| formula | space group | system | method | remark | result |
|---|---|---|---|---|---|
| In3Al2N4As | R3m | - | SCAN+rVV10 | - | density of states within about 0.2 eV of the Fermi level 0.055 states/eV per atom |
| Cu4As (copper arsenide) | I4/m | - | r2SCAN | - | density of states within about 0.2 eV of the Fermi level 0.286 states/eV per atom |
| Ca3PdGa3Ge2 (calcium palladium gallium germanide) | P-62m | (10-10) face, 17.9 Å thick | r2SCAN+SOC | - | density of states within about 0.2 eV of the Fermi level 0.435 states/eV per atom |
| Sc6MoAs2 (scandium molybdenum arsenide) | P-62m | (10-10) face, 12.6 Å thick | WC | - | density of states within about 0.2 eV of the Fermi level 0.821 states/eV per atom |
| URu2Si2 (uranium ruthenium silicide) | I4/mmm | (100) face, 8.2 Å thick | N12 | not the ground state | density of states within about 0.2 eV of the Fermi level 1.362 states/eV per atom; spin polarisation near the Fermi level 48.45 %; largest spin moment on one atom 2.084 μB |
| Mg-Pd-Zn compound Mg4PdZn2 | R-3m | - | LDA | - | density of states within about 0.2 eV of the Fermi level 0.322 states/eV per atom |
| Pd-In-Sn compound Pd8InSn2 | Immm | (001) face, 18.2 Å thick | PBEsol | doubtful | density of states within about 0.2 eV of the Fermi level 0.354 states/eV per atom |
| YNiCuSi2 (yttrium nickel copper silicide) | I-4m2 | (100) face, 11.8 Å thick | r2SCAN-L | - | density of states within about 0.2 eV of the Fermi level 0.527 states/eV per atom |
| Mg2Ga | R32 | (10-10) surface, 9.2 Å film | PBEsol | - | density of states within about 0.2 eV of the Fermi level 0.396 states/eV per atom |
| SrAgAl2Si | Imm2 | (010) surface, 10.9 Å film | HSE06 | - | density of states within about 0.2 eV of the Fermi level 0.315 states/eV per atom |
| Ta-Ir-Ni-Zn compound TaIrNiZn | I-4m2 | (100) face, 7.8 Å thick | LDA | - | density of states within about 0.2 eV of the Fermi level 0.733 states/eV per atom |
| (10-10)-oriented InTeS2 surface | R-3m | 6.5 Å thick | LDA | doubtful | density of states within about 0.2 eV of the Fermi level 0.290 states/eV per atom |
| ZrVTe4 | P2/m | - | r2SCAN+rVV10 | doubtful | density of states within about 0.2 eV of the Fermi level 0.369 states/eV per atom |
| Ni2AuSn2Sb2 (nickel gold tin antimonide) | R-3m | - | OFR2 | - | density of states within about 0.2 eV of the Fermi level 0.506 states/eV per atom |
| Ag-Sn compound Ag4Sn | I4/m | (110) face, 9.2 Å thick | MS-PBEl | - | density of states within about 0.2 eV of the Fermi level 0.292 states/eV per atom |
| Ag6Al | - | (101) film, about 9 Å thick ({771} on the underlying cubic axes), with Au for the outermost Ag | r2SCAN | doubtful | density of states within about 0.2 eV of the Fermi level 0.288 states/eV per atom |